Computed values

B2CS in R3m, No. 160 by PBEsol -> a-axis length 2.892 Å, unit-cell edge length c 14.74 Å